Task: estimate the r²SCAN+rVV10 result for the reaction [C5H7O2]* + Hf(MeCp)2Me2 → Me* + [C5H7O2]Hf(MeCp)2Me* (Hf(MeCp)2Me2 = dimethylbis(methylcyclopentadienyl)hafnium) at a full inhibitor layer of acetylacetone (enol) (bound by Hacac → C5H7O2* + ½ H2; 2.7 per nm²) on bare W(110) (1.48 nm² cell) (remark: an unconfirmed saddle).
Answer: reacting Hf-O distance at the transition state 2.29 Å, reacting Hf-C distance at the transition state 2.78 Å and reacting C-W distance at the transition state 2.76 Å